{"compound": "monoclinic Ta2Cd3ZnN6", "space_group": "C2/m, #12", "method": "DD-r²SCANH", "calculated band gap [eV]": 2.0}